Computed values

| formula | symmetry | theory | electron effective mass [m_e] |
|---|---|---|---|
| C3H20N4O10 | Fmm2 | rVV10 | 0.62 |
| LiNGeO | R3̄ | vdW-DF-C09 | 0.78 |